DFT results

We ran DFT (PBE) on half-Heusler MgAuSn and found that its formation energy from the elements is -0.4 eV/atom. When WMn3Co4P4 in Pm (+1.5% biaxial strain in the (100) plane) is calculated with DFT (PBEsol), the near-Fermi-level density of states (DOS, window half-width ≈ 0.4 eV) is 0.598 states/eV per atom, the spin polarisation in the vicinity of the Fermi level is -12.05 % and the largest on-site spin moment is 3.034 μB. We ran PBE+U on Na3Mn2VO8 in P-3m1 and found that its formation energy from the elements is -1.8 eV/atom. When Ag2NiSn in P4/nmm is calculated with r2SCAN meta-GGA, the near-Fermi-level density of states (DOS, window half-width ≈ 0.2 eV) is 0.397 states/eV per atom.